Simulation summary

With PBE, we obtain for half-Heusler MgPtSb(1 1 0) (11.2 Å film) a density of states within about 0.2 eV of the Fermi level of 0.407 states/eV per atom.
With PBE+D3, we obtain for As substituting for Se in Zn2SSe in P3m1 (under +3% of biaxial strain in the (0001) plane, 11.1% As) a computed widest gap near the Fermi level of 1.211 eV and a computed gap between filled and empty levels of 0.000 eV.